Computed values

According to DFT (r2SCAN), W2B3 (space group Pnma) has a formation energy of -0.36 eV/atom.
At the r2SCAN+rVV10 level, Ga2SnGeTe2 (space group R3m) shows a formation energy of -0.26 eV/atom.